* hexagonal LiNbO₂ (P6₃/mmc): r2SCAN mh* along the heaviest direction 2.02 m_0, energy separation between the highest and second-highest valence bands at the VBM k-point 0.44 eV, minimum CB to CB+1 separation ΔE_min around the CBM 0.00 eV, smallest energy separation to the next band among states near the valence band maximum 0.18 eV
* tetragonal La₂ThIn (P4/mmm): r2SCAN electrical resistivity of a square nanowire 8 nm wide at room temperature (r2SCAN) 135.0 uOhm cm
* Ti2MoSn (Cmcm): r2SCAN formation energy from the elements -0.37 eV per atom
* orthorhombic Li₂Hf₃ON₄ (Immm): r2SCAN crystallographic density Dx 9.42 g/cm^3, ΔE vs. competing phases 13 meV per atom, E_coh 6.44 eV per atom
* rhombohedral CaAs₉ (R-3m): r2SCAN solar absorptance of a flat surface 18 %, quasi-static Q_LSPR (−ε1/ε2) at 633 nm 0.94, reflectivity at 633 nm 82 %, daylight transmittance at a film thickness of 10 nm 6 %, variation of reflectance R with polarisation at 633 nm 5 points, ⟨ε2^inter⟩ (λ = 800–2500 nm) 119.1
* WC-type TaN: PET-OMAD, quasi-harmonic to first order, on a structure that the potential relaxed and DFT didn't linear thermal expansion coefficient αc at room temperature calculated with a machine learning interatomic potential 4.6 ppm/°C [experiment: TaN (phase not stated): linear thermal expansion coefficient 3.6 10⁻⁶/K (294 to 977 K, approximate)]
* Na3Hg6Sn4F23 (Cm): r2SCAN V/N 18.1 Å3/atom
* tetragonal Sr₂Se₂S (I4₁md): r²SCAN+rVV10 formation energy from the elements -1.85 eV per atom